## amorphous In-Ga-Zn oxide (In:Ga:Zn = 1:4:1), Ga atom (with a share of the trapped electrons; neighbours O at 1.85, 1.91 and 1.92 Å; nearest metal Ga at 2.37 Å; 1.66 Å from the defect) at an O vacancy holding one H (charge -1; as H on metal; the missing O was bonded to 3 Ga; nearest metals Ga at 1.7 Å, Ga at 1.7 Å, Ga at 1.7 Å, Ga at 3.5 Å and Ga at 3.7 Å)
r²SCAN results
remark: a learned potential made the glass; metals trap two of the electrons, and in HSE06 such forms are almost never as stable as charge +1
s-electron gain inside the atomic sphere vs. the same atom with no defect: 0.16

## In-Zn-O in the amorphous phase (In:Zn at. ratio 1:5), In atom (with a share of the trapped electrons; neighbours O at 2.13, 2.20, 2.24, 2.39 and 2.42 Å; nearest metal Zn at 2.60 Å; 3.0 Å from the defect) at interstitial H (charge -1; as a hydroxyl; nearest metals Zn at 2.5 Å, Zn at 2.5 Å, Zn at 2.6 Å, Zn at 2.7 Å and In at 2.9 Å)
r²SCAN results
remark: a learned potential made the glass; it may ionize in a larger cell; metals trap two of the electrons, and in HSE06 such forms are almost never as stable as charge +1; includes a lasting rearrangement of the glass
s-electron gain inside the atomic sphere vs. the same atom with no defect: 0.10

## In-Ga-Zn oxide (amorphous, 4:1:1 metal atomic ratio), In atom (with a share of the trapped electrons; neighbours O at 2.18, 2.19, 2.23 and 2.56 Å; nearest metal In at 2.95 Å; 1.73 Å from the defect) at an O vacancy with one H 3.5 Å away (charge -1; as H on metal; the missing O was bonded to 2 In and 1 Ga; the metals nearest to the vacant site are In at 1.7 Å, In at 1.8 Å, In at 2.1 Å, In at 3.0 Å and In at 3.6 Å)
r²SCAN results
remark: a learned potential made the glass; it may ionize in a larger cell; metals trap two of the electrons, and in HSE06 such forms are almost never as stable as charge +1
s-electron gain inside the atomic sphere vs. the same atom with no defect: 0.18

## Ga-Zn-O in the amorphous phase (Ga:Zn at. ratio 1:5), Zn atom (with a share of the trapped electrons; neighbours O at 2.03, 2.05 and 2.05 Å; nearest metal Zn at 2.54 Å; 1.27 Å from the defect) at an O vacancy (charge 0; the missing O was bonded to 4 Zn; nearest metals Zn at 1.3 Å, Zn at 1.7 Å, Zn at 1.8 Å, Zn at 2.9 Å and Zn at 3.5 Å)
r²SCAN results
remark: a learned potential made the glass
s-electron gain inside the atomic sphere vs. the same atom with no defect: 0.08

## In-Ga-Zn oxide (amorphous, 1:1:4 metal atomic ratio), Zn atom (with a share of the trapped electrons; neighbours O at 2.03, 2.06 and 2.06 Å; nearest metal Zn at 2.45 Å; 2.31 Å from the defect) at interstitial H (charge -1; as a hydroxyl; nearest metals Zn at 2.3 Å, Zn at 2.5 Å, Zn at 2.5 Å, Zn at 2.6 Å and Zn at 2.9 Å)
r²SCAN results
remark: a learned potential made the glass; metals trap two of the electrons, and in HSE06 such forms are almost never as stable as charge +1; includes a lasting rearrangement of the glass
s-electron gain inside the atomic sphere vs. the same atom with no defect: 0.08

## In-Ga-Zn oxide (amorphous, 5:1:6 metal atomic ratio), Zn atom (with a share of the trapped electrons; neighbours O at 1.95, 1.96 and 2.05 Å; nearest metal Ga at 2.65 Å; 1.91 Å from the defect) at an O vacancy holding one H (charge -1; as H on metal; the missing O was bonded to 1 In, 1 Ga and 2 Zn; nearest metals Ga at 1.5 Å, Zn at 1.9 Å, In at 2.0 Å, Zn at 2.7 Å and Zn at 2.8 Å)
r²SCAN results
remark: a learned potential made the glass; it may ionize in a larger cell; metals trap two of the electrons, and in HSE06 such forms are almost never as stable as charge +1
s-electron gain inside the atomic sphere vs. the same atom with no defect: 0.04

## Ga-Zn-O in the amorphous phase (Ga:Zn at. ratio 2:1), Ga atom (with a share of the trapped electrons; neighbours O at 1.90, 1.92 and 1.93 Å; nearest metal Ga at 2.42 Å; 1.61 Å from the defect) at an O vacancy with one H 3.6 Å away (charge -1; as H on metal; the missing O was bonded to 2 Ga and 1 Zn; the metals nearest to the vacant site are Ga at 1.5 Å, Ga at 1.6 Å, Zn at 2.1 Å, Ga at 3.2 Å and Ga at 3.2 Å)
r²SCAN results
remark: a learned potential made the glass; metals trap two of the electrons; includes a lasting rearrangement of the glass
s-electron gain inside the atomic sphere vs. the same atom with no defect: 0.10

## In-Zn-O in the amorphous phase (In:Zn at. ratio 2:1), In atom (with a share of the trapped electrons; neighbours O at 2.14, 2.21, 2.22 and 2.32 Å; nearest metal In at 2.97 Å; 3.24 Å from the defect) at interstitial H (charge -1; as a hydroxyl; nearest metals Zn at 2.5 Å, Zn at 2.6 Å, In at 2.7 Å, In at 2.8 Å and In at 2.9 Å)
r²SCAN results
remark: a learned potential made the glass; metals trap two of the electrons, and in HSE06 such forms are almost never as stable as charge +1; includes a lasting rearrangement of the glass
s-electron gain inside the atomic sphere vs. the same atom with no defect: 0.09

## In-Ga-Zn oxide (amorphous, 5:1:3 metal atomic ratio), In atom (with a share of the trapped electrons; neighbours O at 2.08, 2.25 and 2.37 Å; nearest metal Zn at 2.81 Å; 2.73 Å from the defect) at interstitial H (charge -1; as a hydroxyl; nearest metals In at 2.3 Å, Zn at 2.5 Å, In at 2.5 Å, In at 2.7 Å and Zn at 3.0 Å)
r²SCAN results
remark: a learned potential made the glass; metals trap two of the electrons, and in HSE06 such forms are almost never as stable as charge +1; includes a lasting rearrangement of the glass
s-electron gain inside the atomic sphere vs. the same atom with no defect: 0.22